Calculated properties

[GGA-PBEsol] Pb2ZnO3 (Immm, No. 71): theoretical lowest direct bandgap = 0.708 eV
[MACE-MPA-0 (machine-learned potential)] HfGeSi2O8 (Immm, No. 71) (remark: without LO-TO splitting): ω_max(Γ) = 901 cm⁻¹
[PBE+D3(BJ)] Zr4SSe6Te (P3m1, No. 156), -1% biaxial strain in the (0001) plane: lattice parameter along the a axis = 3.695 angstrom, unit-cell parameter c = 24.46 angstrom, density = 5.734 g/cm3, ⟨d_NN⟩ = 2.673 angstrom, shortest S nearest-neighbour distance = 2.553 angstrom, longest S bond length in the first coordination shell = 2.553 angstrom
[DFT-LDA] HfNbGe2O8 (I-4m2) (remark: doubtful): electronic density of states near the Fermi level (within about 0.4 eV) = 0.316 states/eV per atom